crystal & symmetry & case & theory & remark & magnetic moment [μ_B/atom] \\
\hline
Tl$_2$MnSnTe$_4$ & I$\bar{4}$2m & biaxially strained by -1% in the (001) plane & GGA-PBEsol & - & 0.0 \\
MgNi2O3 & C2/c & - & HSE06 & not the ground state & 0.7 \\
Fe$_7$InCN & F$\bar{4}$3m & - & r²SCAN & - & 1.7 \\
B2 Fe3 Ho1 & P6/mmm & - & LDA+U & doubtful: the cell isn't fully relaxed & 0.9 \\
LiCaFe$_2$F$_7$ & Imma & - & r²SCAN & - & 0.0 \\
CsCl-type FeAl & - & biaxially strained by +1.6% in the (111) plane & LDA & - & 0.3 \\
Fe$_3$Pt$_2$Ni & C2/m & - & HSE12s & - & 1.9 \\
FeNi$_2$Sb & Fm$\bar{3}$m & - & LDA (VWN) & not the ground state & 0.8 \\
Y$_2$FeO$_4$ & I4/mmm & 2 GPa & BEEF-vdW & - & 0.4 \\
Pt3Ni3Cd2 & Pmmm & - & r²SCAN & - & 0.3 \\
TiTaO$_4$ & I$\bar{4}$m2 & - & TPSS & - & 0.1 \\
InMnGaBr$_6$ & P312 & - & MS2 & - & 0.6 \\
MgLa$_2$CoO$_6$ & R$\bar{3}$ & - & MS2 & - & 0.1 \\
ZrSnMoO$_6$ & Cm & - & r²SCAN & - & 0.2 \\
MgVF$_6$ & C2/m & biaxially strained by +1% in the (100) plane & r2SCAN+D3(BJ) & - & 0.1 \\
Ti$_3$Cu$_4$ & I4/mmm & biaxially strained by +1.2% in the (001) plane & GGA-PBEsol & - & 0.0 \\
Lu$_2$Fe$_2$O$_3$Se$_2$ & I4/mmm & fixed Pr$_2$Fe$_2$O$_3$Se$_2$ cell & HSE06 & - & 0.9 \\
Tl2LiMnH6 & P-3m1 & at 2 GPa & GGA-PBEsol & - & 0.2 \\
HgVF$_6$ & R$\bar{3}$ & - & HSE06 & - & 0.1 \\
Zr$_8$FeCoZn$_2$ & I4/mmm & - & mBEEF & - & 0.2 \\
HfMnCoPt & Pmmm & biaxially strained by -1% in the (001) plane & r2SCAN-L & - & 1.0 \\
Ba$_2$Co$_3$Sb$_2$O$_2$ & I4/mmm & - & GGA-PBEsol & doubtful & 0.2 \\
TiMnPdCd & Pmmm & biaxially strained by +1.5% in the (010) plane & r²SCAN & doubtful & 0.4 \\
MnAgIn$_2$Te$_4$ & I$\bar{4}$2m & biaxially strained by -3% in the (001) plane & HSEsol & - & 0.5 \\
Lu3Ni2Cd2Ga4 & Pmmn & - & GGA-PBE & - & 0.0 \\
FePd$_6$Ni & P4/mmm & - & TM & - & 0.7 \\
Co$_4$Au & I4/m & ferromagnetic & HSE06 & - & 1.6 \\
RuCo$_2$Ni & Cm & 4 GPa & optPBE-vdW & - & 0.6 \\
LuVPO & Pmma & - & r2SCAN+D3(BJ) & - & 0.0 \\
rutile VO$_2$ & - & two-up, two-down spin sequence & PBEsol+SOC & - & 0.0 \\
Fe3Mn2PdNi6 & Pmm2 & - & TM & - & 1.3 \\
Hf$_2$TiIrO$_8$ & C2/m & - & HSE06 & - & 0.1 \\